## CeCu2BiO2Se2 [No. 99]
GGA-PBEsol results
density: 8.253 g/cm³
mean distance to the nearest neighbour: 2.397 Å
lattice constant a: 3.924 Å
lattice constant c: 8.705 Å
mean distance from the Ce site to its 4 nearest neighbours: 2.335 Å

## TiVO4 [No. 119], under biaxial strain of -1.5% in the (001) plane
GGA-PBEsol results
density of states within about 0.2 eV of the Fermi level: 0.526 states/eV per atom
spin polarisation near the Fermi level: 90.76 %
largest spin moment on one atom: 0.927 μB
energy relative to the unstrained cell: 4.460 meV/atom
mean in-plane stress, positive in tension: -4.055 GPa

## K2NaLaF6 [P4/mcc]
HSE06 hybrid DFT results
energy relative to the I4/m order: 54.74 meV/atom

## Cd2SnPbP3As [P1]
r2SCAN meta-GGA results
volume: 27.0 Å³/atom

## Cu2Ge2SSe3 [Cmmm], on the lattice of Sn2Ge2SSe3
HSE03 results
computed band gap: 0.00 eV

## Cd2Mg2SeTe3 [No. 156]
r2SCAN meta-GGA results
energy of formation: -0.87 eV/atom

## beta-beryllia, under biaxial strain of +3% in the (100) plane
r2SCAN meta-GGA results
onset of strong absorption (10 per μm): 8.401 eV
reflectance at 589 nm: 6.379 %
refractive index at 589 nm: 1.676
extinction coefficient at 589 nm: 0.000
refractive index at 193 nm: 1.818
extinction coefficient at 193 nm: 0.000
lab value: unstrained BeO (hexagonal, P63mc): refractive index = 1.72 (at 589 nm)

## LiCd2AlTe4 [No. 121]
AM05 results
hole mass (harmonic mean over directions): 0.323 m_e

## ordered In2.5Ga0.5Se4 [No. 82]
MACE-MPA-0 (machine-learned potential) results
remark: without LO-TO splitting
top optical phonon: 216 cm-1

## Ni7Ag [No. 225]
r²SCAN+rVV10 results
volume: 11.2 Å³/atom

## Zr4NiPt3Ge4 [No. 6], +3% axial strain in the [010] direction
r2SCAN meta-GGA results
longest distance from Pt to its first shell of neighbours: 3.160 Å
mean transverse strain: -0.902 %

## Au2CuSn [No. 225], at a pressure of 2 GPa
rev-vdW-DF2 results
density of states within about 0.2 eV of the Fermi level: 0.270 states/eV per atom
mean Fermi velocity: 8.837 10⁵ m/s